Calculated properties

We ran r²SCAN on the P$_\text{N}$-B$_\text{Ga}$ associate in GaN (gallium nitride) (charge 0, Cs symmetry, local vibrational mode: the 5th highest of 7, in a phonon gap) (remark: its lab check passed, but had no case like this) and found that its isotope shift of the harmonic wavenumber (¹⁰B in place of ¹¹B at the defect's B) is 2.4 cm-1.